When Sc<sub>3</sub>InN<sub>4</sub> in P-43m is calculated with LDA (VWN) (remark: doubtful: it includes the strain energy of another functional's geometry), the energy of mixing from InN and ScN in the F-43m structure is 1.684 meV/atom.
When ScInN<sub>2</sub> in P-4m2 is calculated with SCAN+rVV10, the energy of mixing from InN and ScN in the F-43m structure is 2.982 meV/atom.